{"formula": "rock salt Al0.67Sc0.33N with C on 4.17% of the anion sites and O on 4.17% of the anion sites", "case": "zero external stress, random alloy modelled by one Al32Sc16C2N44O2 SQS", "xc": "r2SCAN+rVV10", "effective coordination number of C": 5.8, "mean bond length of C [Å]": 2.094, "effective coordination number of O": 4.7, "mean bond length of O [Å]": 2.083}